α-cristobalite SiO2(101) bearing 2.4 OSiMe3 groups and 2.4 OH groups per nm², reaction O-H* + ZnEt2 → O-ZnEt* + C2H6 (first ligand exchange), 1.63 nm² supercell by transition-state theory on HSE06-D3(BJ)//r2SCAN+rVV10 (remark: r2SCAN+rVV10 missed its lab check on barriers) -> log10 reaction rate (s⁻¹ per free site, from the gas, 1 Torr, 100 °C) -3.0, log10 reaction rate (s⁻¹ per free site, from the gas, 1 Torr, 200 °C) -2.5, log10 reaction rate (s⁻¹ per free site, from the gas, 1 Torr, 300 °C) -2.2, log10 reaction rate (s⁻¹ per free site, from the gas, 1 Torr, 400 °C) -2.0, log10(k_f/s⁻¹) at 100 °C starting from the adsorbed pre-reaction complex 1.1, log10(k_f/s⁻¹) at 200 °C starting from the adsorbed pre-reaction complex 3.4
cleavage of the Si–O bond by aqueous F⁻ in the SiF3-OSiH3 cluster model of SiO2, associative pathway, 6 additional explicit waters, etchant concentration 1 mol/L by LC-ωPBE-D3(BJ)/SMD//B3LYP-D4 (remark: this method missed its lab check) -> product-complex free energy at 25 °C, referenced to the free reactants -29.2 kJ mol⁻¹
amorphous ternary oxide containing gallium and zinc in a mole ratio of 2 to 1, O atom (bonded to 3 Ga at 1.85 to 1.89 Å), pristine structure from quench run 6 by r2SCAN (remark: such values missed their lab check; a learned potential made the glass) -> ¹⁷O QCC (C_Q) 5.86 MHz, η (EFG) 0.16
CC(O)CC(O)O(ads) → OC(O)CCO(ads) + C(ads) on Ir(100) by harmonic transition-state theory on optB88-vdW//rev-vdW-DF2 (remark: the same calculation in rev-vdW-DF2 missed its lab check on barriers) -> lg(k_fwd/s⁻¹) at 200 °C 3.7, lg(k_fwd/s⁻¹) at 300 °C 5.5, lg(k_fwd/s⁻¹) at 400 °C 6.7, log10 k_b (s⁻¹ per site, unit coverages) at 300 °C 2.4
Zn(C2H5)(NH2) + NH3 → Zn(NH2)2 + C2H6 protolysis transition state in the gas phase, S = 0 pathway by ωB97X-D3(BJ) -> r(Zn–C) for the bond being broken 2.24 angstrom, Zn–C Mayer BO (bond being broken) 0.48, r(H–N) for the bond being broken 1.32 angstrom, H–N Mayer BO (bond being broken) 0.41, forming Zn–N bond length 2.00 angstrom, Mayer bond order of the forming Zn-N bond 0.58
GeCl4 + GeH4 → GeHCl3 + GeH3Cl (gas-phase ligand exchange) by PW6B95-D3(BJ)//ωB97X-D3(BJ) (remark: not checked against measurements) -> ΔH‡(298 K) relative to separated reactants on the singlet surface 172.7 kJ mol⁻¹
TaI5* + Al* → TaI4* + AlI* at the Al-terminated (110) facet of Al3Ta with 17.2 Al per nm² already preadsorbed, surface cell area 1.4 nm² by rev-vdW-DF2 (remark: this method missed its lab check on clean surfaces' barriers; the surface itself rearranges; close to its periodic image, so may depend on the cell's size; the barrier may be too low, as DFT didn't follow the whole path; a lower minimum lies just before the saddle; DFT didn't follow the whole path) -> activation barrier from reactants adsorbed at infinite separation 0.23 eV
bilayer of GaSe-type GaInSe2 (Se-Ga-In-Se from the bottom) on SnSe2 in AbC BaaB stacking, stacking order: bottom → top, anions: uppercase, in-plane lattices: strained to match by HSE06 on r2SCAN+rVV10 geometries (remark: not checked against measurements) -> theoretical bandgap energy 1.07 eV
a single Zn adatom on monolayer 1T-PtSe2 by transition-state theory on PBEsol with r2SCAN+rVV10's prefactor (remark: the same calculation in r2SCAN+rVV10 missed its lab check on barriers) -> jump rate per path along the easiest diffusion direction at 25 °C 2.1e+10 s⁻¹, jump rate per path along the easiest diffusion direction at 100 °C 6.3e+10 s⁻¹, jump rate per path along the easiest diffusion direction at 250 °C 2.2e+11 s⁻¹
Ta_2 supported on non-terminated Ge(100) with a p(2×2) buckled-dimer structure, lowest energy found, reactions with the surface allowed by HSE06+D3(BJ)//r2SCAN+rVV10 (remark: the same calculation in r2SCAN+rVV10 missed its lab check; may include a change of the surface itself; an atom lies within the surface; the lowest form lies wholly beneath the top layer; it reacts with the surface, and a lower structure may well be missing; the program warned about an electronic state) -> binding energy per atom relative to isolated adatoms (positive = bound) -0.16 eV
amorphous ternary oxide containing gallium and zinc in a mole ratio of 5 to 1, Zn atom (bonded to 4 O; to 5 O without the defect; 3.86 Å from the defect) at an O vacancy holding one H (charge +1; as H on metal; the missing O was bonded to 3 Ga; nearest metals Ga at 1.7 Å, Ga at 2.7 Å, Ga at 2.8 Å, Ga at 3.1 Å and Ga at 3.4 Å) by HSE06 on r2SCAN geometries (remark: such values missed their lab check; a learned potential made the glass) -> ⁶⁷Zn NMR quadrupolar coupling parameter C_Q 39.2 MHz
TiN(001)–amorphous Ta2O5–TiN(001) junction with O added at an areal density of 5.2 nm⁻², Ti atom (bonded to 3 O at 1.82 to 2.17 Å and 2 N at 2.09 to 2.21 Å; bonded to the added O; 1.0 Å outside the electrode's outer plane) at interstitial O (1.8 Å into the amorphous Ta2O5 from the electrode's outer plane) in a stack by r2SCAN ΔSCF (remark: atoms' shifts narrowly missed their lab check; one small model of the interface; includes a wider rearrangement of the stack) -> ΔE_B(Ti 2p) relative to the same atom in the defect-free system 0.29 eV